Calculated properties

SiGe (R3m), Mn substituting for Si (next to 1 Ge and 3 Si), under +2.4% of biaxial strain in the (0001) plane ({111} on the underlying cubic axes), 25% Mn by DFT-PBE → net spin moment of the cell 3 μB, largest spin moment on one atom 3.134 μB
ordered CuIn₀.₅Ga₀.₅O₂ (No. 51), neutral Cu vacancy (site 2 of 2), 32-site supercell by DFT-r2SCAN → net spin moment of the cell 1 μB, largest spin moment on one atom 0.170 μB
CaIn2As2 (P63/mmc), neutral Li interstitial, 30-atom cell by DFT-PBE (remark: doubtful) → net spin moment of the cell 0.226 μB, largest spin moment on one atom 0.006 μB
ZrTe5 (Cmcm), W substituting for Zr, 1 in 6 by PBE0 → net spin moment of the cell 3.999 μB, largest spin moment on one atom 1.004 μB
ordered Ba₀.₅Sr₀.₅TiO₃ (No. 160), Bi atom occupying a Ti lattice site (site 2 of 2), 12.5% Bi doping by DFT-PBEsol (remark: doubtful) → net spin moment of the cell 0.406 μB, largest spin moment on one atom 0.083 μB
ordered Ga₁.₅Al₀.₅O₃ (No. 146), Hg atom occupying a Ga lattice site (site 1 of 3), 1 out of 12 by PBEsol+D3 → net spin moment of the cell 1 μB, largest spin moment on one atom 0.162 μB
GeSi5N8 (I-4), neutral Si vacancy (site 2 of 2), 28-atom cell by DFT-PBE → net spin moment of the cell 4 μB, largest spin moment on one atom 0.411 μB
InAl3O6 (R3), N substituting for O (4-fold site), 16.7% N by DFT-PBE → net spin moment of the cell 1 μB, largest spin moment on one atom 0.512 μB
Al₆PAs₃Sb₂ (No. 1), S atom occupying an As lattice site (site 3 of 3), 1 out of 6 by DFT-PBEsol (remark: doubtful) → net spin moment of the cell 0.002 μB, largest spin moment on one atom 0.001 μB
Sr₂ZnN₂ (No. 139), Y atom occupying a Sr lattice site, 1 out of 10 by DFT-PBE → net spin moment of the cell 0.906 μB, largest spin moment on one atom 0.050 μB
ordered Ge₁.₅Si₁.₅N₄ (No. 6), Ga atom occupying a Ge lattice site (site 2 of 3), 1 out of 6 by DFT-PBEsol (remark: doubtful: the moment doesn't fit the electron count, so bands are partly filled on this k-mesh) → net spin moment of the cell 0.704 μB, largest spin moment on one atom 0.169 μB
Zn₆SSe₅ (No. 1), neutral Zn vacancy (site 4 of 6), 24-site supercell by mBJ (remark: doubtful: the moment doesn't fit the electron count, so bands are partly filled on this k-mesh) → net spin moment of the cell 1.694 μB, largest spin moment on one atom 0.304 μB
ordered In₀.₅Ga₀.₅AlO₃ (No. 146), Pb atom occupying a Ga lattice site, 1 out of 4 by DFT-r2SCAN → net spin moment of the cell 1 μB, largest spin moment on one atom 0.238 μB
Rb₂ZnNiCl₆ (No. 147), K atom occupying a Rb lattice site, 1 out of 6 by DFT-PBEsol → net spin moment of the cell 6 μB, largest spin moment on one atom 1.416 μB
FeIrAl2 (Fm-3m), Zn substituting for Al, 12.5% Zn by DFT-PBEsol → net spin moment of the cell 2.584 μB, largest spin moment on one atom 0.655 μB
dilithium oxide (No. 166), N atom occupying an O lattice site, +2% equibiaxial strain parallel to (111), N doping level 25% by PBEsol+D3(BJ) → net spin moment of the cell 1 μB, largest spin moment on one atom 0.585 μB
copper(I) chromite (No. 12), neutral Cu vacancy, 32-site supercell by rSCAN → net spin moment of the cell 0.985 μB, largest spin moment on one atom 2.811 μB
CrCl3, Ti substituting for Cr in a sheet, 1 in 8 by PBE+U → net spin moment of the cell 22 μB, largest spin moment on one atom 2.899 μB
chromium thiobromide (No. 59), neutral Cr vacancy, 36-site supercell by DFT (LDA) → net spin moment of the cell 30 μB, largest spin moment on one atom 3.010 μB
ZnAl2SiO6 (P-3m1), Nb substituting for Si, 1 in 4 by PBE+D3(BJ) (remark: doubtful: the moment doesn't fit the electron count, so bands are partly filled on this k-mesh) → net spin moment of the cell 1.221 μB, largest spin moment on one atom 0.915 μB
hafnium(IV) chloride (No. 2), neutral Cl vacancy (2-fold site), 30-site supercell by r²SCAN+rVV10 → net spin moment of the cell 1 μB, largest spin moment on one atom 0.306 μB
CoCl2 (C2/m), neutral Co vacancy, 36-atom cell by rVV10 → net spin moment of the cell 4.929 μB, largest spin moment on one atom 2.507 μB
ordered Mg₀.₅Zn₀.₅F₂ (No. 65), neutral Mg vacancy, 24-site supercell by DFT-PBE → net spin moment of the cell 2 μB, largest spin moment on one atom 0.164 μB
SnSi₂O₆ (No. 5), In atom occupying a Sn lattice site, 1 out of 4 by DFT-PBEsol → net spin moment of the cell 0.999 μB, largest spin moment on one atom 0.125 μB